Computed values

When ordered Mg0.5Zn1.5PbTe3 in P3m1, #156 (cell parameters taken from MgHg2Zn3Te6) is calculated with PBEsol (remark: doubtful: the gap is so narrow that the bands may be inverted), the me* is 0.18 mₑ.
We ran r²SCAN on theta-alumina in C2/m, #12 (shear strain of +3.38% between the [100] and [010] directions) and found that its directionally averaged hole effective mass (harmonic mean) is 4.111 mₑ, its strain energy is 4.482 meV per atom and its shear stress τ is 4.524 GPa.
When Hf2TaSe6 in R-3 is calculated with rev-vdW-DF2, the near-Fermi-level density of states (DOS, window half-width ≈ 0.2 eV) is 0.399 states/eV per atom.
When AuAgF6 (gold silver fluoride) in R-3, #148 is calculated with PBEsol, the average volume per atom is 16.8 Å^3/atom.
We ran r²SCAN on TaAl2 in Pnma and found that its average volume per atom is 16.0 Å^3/atom.
We ran PET-OMat-S (machine-learned potential) on the W-Co-Al compound WCo4Al5 in P4/mmm, #123 and found that its modulus of rigidity (Hill average) is 93.80 GPa, its Hill Young's modulus EH is 240.2 GPa, its elastic stiffness constant C11 is 283.2 GPa, its elastic stiffness constant C12 is 133.0 GPa, its elastic stiffness constant C13 is 145.0 GPa and its elastic stiffness constant C33 is 233.1 GPa.
We ran r²SCAN+D4 on a 2D slab of copper(II) chloride (+1.2% in-plane uniaxial strain perpendicular to the shortest lattice vector) and found that its electron affinity χ is 6.29 eV.
When the Lu-Ir-Al compound LuIrAl in P-62m, #189 is calculated with PET-OMat-S (machine-learned potential), the B0 is 125 GPa.
When Hf4ZrS9Te in P3m1 (+0.5% biaxial strain in the (0001) plane) is calculated with rev-vdW-DF2, the average volume per atom is 23.1 Å^3/atom.
When Ta3Cu2Al4 in C2/m is calculated with GAM, the near-Fermi-level density of states (DOS, window half-width ≈ 0.2 eV) is 0.572 states/eV per atom.
We ran PBEsol on barium titanium selenide in P4mm, #99 and found that its E_form is -1.46 eV atom⁻¹.
We ran PBEsol on CaAsO3 in R-3, #148 and found that its θD from elastic constants is 469.5 K.
We ran PBEsol on LuZr8 in P6/mmm and found that its E_form is -0.02 eV atom⁻¹.
When ordered Sr2.5Ca0.5Al2 in P4/mmm, #123 is calculated with vdW-DF-cx, the near-Fermi-level density of states (DOS, window half-width ≈ 0.2 eV) is 0.781 states/eV per atom.
When Li3AgSc4Se8 (lithium silver scandium selenide) in P-3m1, #164 is calculated with AM05, the calculated energy band gap is 0.65 eV.
We ran HSE06 on InGa6Sb7 (indium gallium antimonide) in R3, #146 and found that its average volume per atom is 29.7 Å^3/atom.